DFT results

tetragonal Ba2Nb5O9(001) on chalcopyrite-type CuPN2(101) was studied in r2SCAN+rVV10 with HSE06 band edges (remark: this method failed a lab check: a barrier's change between two metals on one substrate), where its Schottky barrier height for electrons equals 2.12 eV and its Schottky barrier height for holes equals 1.17 eV.

Within r2SCAN+rVV10 with HSE06 band edges, Cmcm Hf3AlN(001) on F-43m CdSe(110) (remark: this method failed a lab check: a barrier's change between two metals on one substrate) is found to have a Schottky barrier height for electrons of -0.127 eV and a Schottky barrier height for holes of 1.52 eV.

Within r2SCAN+rVV10 with HSE06 band edges, fcc Cu(100) on orthorhombic Sr2Si(100), fit 3 (remark: this method failed a lab check: a barrier's change between two metals on one substrate) is found to have a Schottky barrier height for electrons of -0.00330 eV and a Schottky barrier height for holes of 0.795 eV.

hexagonal Cd(0001) on antifluorite Na2O(111) was studied in r2SCAN+rVV10 with HSE06 band edges (remark: this method failed a lab check: a barrier's change between two metals on one substrate), where its Schottky barrier height for electrons equals 1.58 eV and its Schottky barrier height for holes equals 2.01 eV.

Within r2SCAN+rVV10 with HSE06 band edges, 1L-ZrS2 on a RuAl(110) electrode (remark: the sheet didn't stay whole; this method failed a lab check: a barrier's change between two contacts, against spectra) is found to have a Schottky barrier height for electrons of 0.595 eV and a Schottky barrier height for holes of 1.39 eV.

Fd-3m ZrMo2(110) on Pnna SnWO4(010) was studied in r2SCAN+rVV10 with HSE06 band edges (remark: this method failed a lab check: a barrier's change between two metals on one substrate), where its Schottky barrier height for electrons equals 0.0200 eV and its Schottky barrier height for holes equals 1.76 eV.

Within r2SCAN+rVV10 with HSE06 band edges, tetragonal WSi2(101) on B3 AlSb(110) (remark: this method failed a lab check: a barrier's change between two metals on one substrate) is found to have a Schottky barrier height for electrons of 0.635 eV and a Schottky barrier height for holes of 0.919 eV.

Within r2SCAN+rVV10 with HSE06 band edges, Fe2P-type Pd2Si(11-21) on tetragonal ZnF2(101) (remark: this method failed a lab check: a barrier's change between two metals on one substrate) is found to have a Schottky barrier height for electrons of 1.59 eV and a Schottky barrier height for holes of 4.56 eV.